Simulation summary

copper iridium sulfide (CuIrS2) [C2/m], (100) surface plane, 11.7 Å thick film / HSE / nearest-neighbor distance averaged over all atoms: 2.300 angstrom / vertical distance between the film's topmost and bottommost nuclei: 10.72 angstrom / min. internuclear distance: 2.201 angstrom